Calculated properties

Within DFT (r2SCAN), a Se_i center in HfTaN2 (Pbcm, no. 57) is found to have a net cell magnetic moment change ΔM for one added Se atom of 0.00 μ_B.

Within DFT (r2SCAN), interstitial Se in Y4Si3 (I-43d) is found to have a net cell magnetic moment change ΔM for one added Se atom of 0.00 μ_B.